Task: estimate the r²SCAN+rVV10 result for a single Pb adatom on Cu(111) (remark: this method missed its lab check on metal adatoms).
Answer: adsorption energy referenced to the isolated gas-phase atom (negative if bound) -3.391 eV

Q: What does GGA-PBEsol give for a single Ni adatom on the Au(111) surface (remark: the same calculation in r2SCAN+rVV10 missed its lab check on metal adatoms)?
A: The adsorption energy referenced to the isolated gas-phase atom (negative if bound) is -3.576 eV.